{"compound": "pyrochlore Lu2O7V2", "space_group": "Fd-3m, No. 227", "method": "HSE06", "magnetic moment per atom [Bohr magnetons per atom]": 0.18, "experiment": "saturation moment per atom 0.169 μB (pyrochlore, 4.2 K)"}
{"compound": "Fe2PdPt", "space_group": "P4/mmm, No. 123", "method": "mBEEF", "magnetic moment per atom [Bohr magnetons per atom]": 1.76}
{"compound": "MnOZr3", "space_group": "Pm-3m, No. 221", "system": "uniaxially strained by -3% along [110]", "method": "HSE06", "magnetic moment per atom [Bohr magnetons per atom]": 0.63}
{"compound": "Mn2Hg2STe3", "space_group": "R3m", "method": "r2SCAN", "magnetic moment per atom [Bohr magnetons per atom]": 1.24}
{"compound": "NbS8Ta2V", "space_group": "Pmm2, No. 25", "method": "HSE06+D3(BJ)", "magnetic moment per atom [Bohr magnetons per atom]": 0.16}
{"compound": "Al3CoIr2", "space_group": "P4/mmm, No. 123", "method": "MS0", "magnetic moment per atom [Bohr magnetons per atom]": 0.08}
{"compound": "LaNiO4", "space_group": "P-1, No. 2", "system": "uniaxially strained by +1% along [001]", "method": "HSE06", "magnetic moment per atom [Bohr magnetons per atom]": 0.17}
{"compound": "CeLiGe", "space_group": "P63/mmc", "method": "rev-vdW-DF2", "magnetic moment per atom [Bohr magnetons per atom]": 0.27}
{"compound": "Ba2FeO6Zr", "space_group": "Fm-3m, No. 225", "method": "BEEF-vdW", "magnetic moment per atom [Bohr magnetons per atom]": 0.40}
{"compound": "CsCl-type CoSi", "space_group": "Pm-3m, No. 221", "method": "PBEsol", "magnetic moment per atom [Bohr magnetons per atom]": 0.24}
{"compound": "Cl6CrCsNa", "space_group": "P312, No. 149", "system": "with the lattice vectors of CsNaMoCl6", "method": "HSE12s", "magnetic moment per atom [Bohr magnetons per atom]": 0.22}
{"compound": "Al2MnTl", "space_group": "I4/mmm, No. 139", "method": "LDA+SOC", "remark": "not the ground state", "magnetic moment per atom [Bohr magnetons per atom]": 0.64}
{"compound": "CoPt2Sc3", "space_group": "P4/mmm, No. 123", "method": "r2SCAN", "magnetic moment per atom [Bohr magnetons per atom]": 0.14}
{"compound": "Co4N", "space_group": "Pm-3m, No. 221", "system": "+1.5% isotropic strain within the (111) plane", "method": "PBEsol", "magnetic moment per atom [Bohr magnetons per atom]": 1.24}
{"compound": "Y3NiLi2Al3", "space_group": "P-62m", "method": "PBEsol", "magnetic moment per atom [Bohr magnetons per atom]": 0.04}
{"compound": "FeNi5", "space_group": "P-62m", "method": "r2SCAN", "magnetic moment per atom [Bohr magnetons per atom]": 1.09}
{"compound": "Ag3NiPd", "space_group": "P2/m, No. 10", "system": "under an applied pressure of 8 GPa", "method": "r2SCAN", "magnetic moment per atom [Bohr magnetons per atom]": 0.10}
{"compound": "VPt3", "space_group": "Pm-3m", "system": "-3% uniaxial strain along [001]", "method": "HSE06", "magnetic moment per atom [Bohr magnetons per atom]": 0.32, "experiment": "unstrained VPt3 (Cu3Au type, Pm-3m): saturation moment per atom 0.0253 μB (atomically ordered)"}
{"compound": "BaNi", "space_group": "P63/mmc, No. 194", "system": "with the lattice vectors of BaPt", "method": "r²SCAN+rVV10", "magnetic moment per atom [Bohr magnetons per atom]": 0.00}
{"compound": "MnNi7", "space_group": "Fm-3m, No. 225", "system": "-2.25% isotropic strain within the (001) plane", "method": "HSE06", "remark": "doubtful: the cells may be in different spin or electronic states, so their differences needn't come from the stated change", "magnetic moment per atom [Bohr magnetons per atom]": 1.14}
{"compound": "Cl2CrO2Sr2", "space_group": "I4/mmm, No. 139", "system": "with the lattice vectors of Sr2CoO2Cl2", "method": "PBEsol+SOC", "magnetic moment per atom [Bohr magnetons per atom]": 0.57}
{"compound": "Mn2NiPt9", "space_group": "P-3m1, No. 164", "system": "+2.4% equibiaxial strain in (0001), other strain components zero", "method": "AM05", "magnetic moment per atom [Bohr magnetons per atom]": 0.80}
{"compound": "Al3Cl4O4V", "space_group": "Fmm2, No. 42", "method": "r²SCAN0", "magnetic moment per atom [Bohr magnetons per atom]": 0.17}
{"compound": "CoI6Sn2", "space_group": "C2/m, No. 12", "system": "with the lattice vectors of CoPb2I6", "method": "PBEsol+SOC", "magnetic moment per atom [Bohr magnetons per atom]": 0.33}
{"compound": "CaFe2NSi2", "space_group": "I4/mmm, No. 139", "method": "MS2", "magnetic moment per atom [Bohr magnetons per atom]": 0.50}
{"compound": "CrPd2Pt8W", "space_group": "Fmmm, No. 69", "method": "LDA", "magnetic moment per atom [Bohr magnetons per atom]": 0.11}
{"compound": "PtMn3B2", "space_group": "Fmm2", "method": "r2SCAN", "magnetic moment per atom [Bohr magnetons per atom]": 1.64}
{"compound": "FePdNi2B2", "space_group": "Fmm2", "method": "PBEsol", "remark": "not the ground state", "magnetic moment per atom [Bohr magnetons per atom]": 0.32}
{"compound": "Cu2GeO4", "space_group": "Fddd, No. 70", "system": "+1% isotropic strain within the (110) plane", "method": "r²SCAN+D3(BJ)-ATM", "magnetic moment per atom [Bohr magnetons per atom]": 0.00}
{"compound": "B4CoFe4Ni", "space_group": "C2/m, No. 12", "method": "r²SCAN+rVV10", "magnetic moment per atom [Bohr magnetons per atom]": 1.17}
{"compound": "Co4Ga3Hf", "space_group": "Im-3m, No. 229", "method": "r2SCAN", "magnetic moment per atom [Bohr magnetons per atom]": 0.19}
{"compound": "NiO3Zr", "space_group": "R-3, No. 148", "system": "+1.5% isotropic strain within the (10-10) plane", "method": "PBEsol", "magnetic moment per atom [Bohr magnetons per atom]": 0.40}